Q: What does r²SCAN give for AlLuZn (space group P-6m2)?
A: The B0 is 82 GPa.

Q: What does r2SCAN+rVV10 give for C2CoK2O6 (space group I-42d)?
A: The maximum local magnetic moment is 2.40 μ_B, the saturation magnetization is 0.00 T and the energy advantage of parallel spin alignment over the best alternative arrangement is -6 meV per magnetic atom.

Task: estimate the r2SCAN+U result for double perovskite CoMn2O6Re.
Answer: maximum local magnetic moment 4.14 μ_B, saturation magnetization 0.00 T and energy advantage of parallel spin alignment over the best alternative arrangement -17 meV per magnetic atom

Q: What does r²SCAN give for EuO4SiSr (space group Cmcm) (remark: the magnetic order is undecided)?
A: The maximum local magnetic moment is 6.76 μ_B, the saturation magnetization is 0.78 T and the energy advantage of parallel spin alignment over the best alternative arrangement is 1 meV per magnetic atom.

Q: What does r²SCAN give for Ge2Mn2Rh (space group Pmma)?
A: The mean atomic volume is 16 Å3/atom.

Task: estimate the r²SCAN result for H4Na2Zn (space group Cmcm).
Answer: mean atomic volume 13 Å3/atom

Q: What does r2SCAN+rVV10 give for La5Te3 (space group P63/mcm)?
A: The mean atomic volume is 32 Å3/atom.

Q: What does r2SCAN+rVV10 give for Ba2GdKO4 (space group P-421c) (remark: the magnetic order is undecided)?
A: The maximum local magnetic moment is 6.80 μ_B, the saturation magnetization is 0.49 T and the energy advantage of parallel spin alignment over the best alternative arrangement is 0.0 meV per magnetic atom.

Task: estimate the PBE0 result for F6MgPb2 (space group I4/mmm).
Answer: E_form -2.8 eV atom⁻¹

Task: estimate the r²SCAN result for brannerite-type thorium titanate.
Answer: ion-clamped dielectric constant (r²SCAN) 5.03

Q: What does GGA-PBE give for CsLa2NbO10Ti2 (space group P4/mmm)?
A: The E_form is -3.0 eV atom⁻¹.

Q: What does r2SCAN+rVV10 give for Se4SiTl2Zn (space group I-42m)?
A: The mass per unit volume is 6.67 g/cm3, the energy relative to competing phases is 6 meV atom⁻¹ and the cohesive energy of the solid is 3.36 eV atom⁻¹.

Q: What does r²SCAN give for BCoMn (space group Fmmm)?
A: The mean atomic volume is 9 Å3/atom.

Q: What does r²SCAN give for CuLiPd2 (space group P4/mmm)?
A: The E_form is -0.3 eV atom⁻¹.

Task: estimate the r²SCAN result for B2GdO6V (space group R-3).
Answer: mass per unit volume 5.11 g/cm3, energy relative to competing phases 27 meV atom⁻¹ and cohesive energy of the solid 6.76 eV atom⁻¹

Q: What does r²SCAN give for Cr5KSe2Te6 (space group C2/m)?
A: The E_form is -0.7 eV atom⁻¹.

Q: What does r2SCAN+U give for Na2NiO6Rh (space group R3)?
A: The mean atomic volume is 11 Å3/atom.

Q: What does r2SCAN+rVV10 give for CuKS4Y2 (space group Cmcm)?
A: The modulus of rigidity (G) is 36 GPa and the modulus of elasticity is 90 GPa.

Q: What does r²SCAN give for V3Ni (space group Pm-3n) (no spin)?
A: The E_form is -0.2 eV atom⁻¹.

Task: estimate the r²SCAN result for Ca2Pd7Zn10 (space group R3m).
Answer: E_form -0.5 eV atom⁻¹

Task: estimate the r2SCAN+rVV10 result for Cu2MgO4 (space group R-3m).
Answer: maximum local magnetic moment 0.93 μ_B, saturation magnetization 0.00 T and energy advantage of parallel spin alignment over the best alternative arrangement -13.3 meV per magnetic atom

Task: estimate the the RPA on formation and cohesion (on PBEsol's orbitals) result for lanthanum aluminum germanide (LaAlGe) (space group I41md).
Answer: ACFDT-RPA formation energy -0.79 eV atom⁻¹

Task: estimate the HSEsol result for BrLi5Te2 (space group R3m).
Answer: mean atomic volume 23 Å3/atom

Q: What does r²SCAN give for Mg2Na3NbO6 (space group C2/m)?
A: The mass per unit volume is 3.89 g/cm3, the energy relative to competing phases is 18 meV atom⁻¹ and the cohesive energy of the solid is 5.11 eV atom⁻¹.

Q: What does r2SCAN+rVV10 give for Mo3Te6Br (space group P-62m)?
A: The E_form is -0.2 eV atom⁻¹.

Q: What does HSE give for CsK2Lu3O6 (space group P63/mmc)?
A: The calculated bandgap energy is 4.4 eV.

Task: estimate the HSE result for AuBr3K (space group I4/mmm).
Answer: calculated bandgap energy 0.5 eV

Q: What does r2SCAN+D4 give for Ac2GeI2 (space group R-3m)?
A: The total magnetic moment per atom is 0.0 μB/atom.

Task: estimate the r2SCAN+rVV10 result for AlMoCl6 (space group P2/c).
Answer: E_form -1.6 eV atom⁻¹

Task: estimate the r²SCAN result for O6Si2Ti (space group Fdd2).
Answer: mass per unit volume 2.17 g/cm3, energy relative to competing phases 67 meV atom⁻¹ and cohesive energy of the solid 6.51 eV atom⁻¹

Task: estimate the r²SCAN result for Ti2Cu2In (space group I4/mmm) (no spin).
Answer: modulus of rigidity (G) 54 GPa and modulus of elasticity 142 GPa

Task: estimate the r2SCAN+rVV10 result for KBaNb2Se6 (space group Cm).
Answer: E_form -1.3 eV atom⁻¹